DFT results

## orthorhombic C1 N3 Nb4 in Pmm2
MACE-MPA-0 (machine-learned potential) results
Voigt–Reuss–Hill shear modulus: 138.5 GPa
isotropic Young's modulus in the Voigt–Reuss–Hill (VRH) scheme: 367.2 GPa
ν$_{H}$: 0.326
aggregate compressional wave velocity V$_{P}$: 8.209 km/s
polycrystalline shear wave velocity: 4.170 km/s
Debye temperature from elastic wave velocities: 623.8 K

## Cu2CdGeTe4 in I-42m
MS0 results
volume: 28.0 Å^3/atom

## rhombohedral C1 Si7 Sn2 in R3m
r²SCAN results
calculated band gap: 0.00 eV

## monoclinic Ca2 N3 Sb1 in C2/c
GW (G0W0 from HSE06) results
calculated band gap: 2.83 eV

## Li2YAlSeS3 in Pm, on the lattice of Li2YScSeS3
evGW0@r²SCAN results
calculated band gap: 2.78 eV

## orthorhombic Mo1 P2 V1 in Imm2
LDA (VWN) results
mean density of states in a window of roughly ±0.2 eV centred on E$_{F}$: 0.547 states/eV per atom
average v$_{F}$: 3.602 10⁵ m/s

## rhombohedral Cu5 Si1 in R32
r²SCAN results
volume: 11.5 Å^3/atom

## rhombohedral C1 Ga1 Ta2 in R3m
GGA-PBEsol results
remark: without LO-TO splitting
ω$_{max}$(Γ): 679 cm^-1

## monoclinic Mg4 N6 Nb1 Ta1 in Cm, +1.6% (100) biaxial strain
r²SCAN results
static dielectric constant κ: 10.0

## orthorhombic Br3 Cs1 K2 in Immm
r²SCAN results
calculated smallest direct gap: 4.896 eV

## wurtzite CdS in P63mc
PET-MAD-S 1.6 (machine-learned potential) results
mean κ$_{lat}$ (T = 300 K): 12.54 W/(m K)
κ$_{L}$ (⊥ c, 300 K): 12.42 W/(m K)
κ$_{L}$ along the c axis at 300 K: 12.77 W/(m K)
isotopically pure lattice thermal conductivity κ$_{pure}$ at 300 K, averaged over x, y and z: 13.13 W/(m K)
lab value: thermal conductivity = 0.2 W/(cm K), or 20 W/(m K) (300 K), thermal conductivity = 14 W/(m K) (greenockite, in the basal plane), thermal conductivity = 20 W/(m K) (along c, 300 K)

## orthorhombic Au3 S2 Te2 V1 in Cmm2
PET-MAD-S 1.6 (machine-learned potential) results
volume: 26.9 Å^3/atom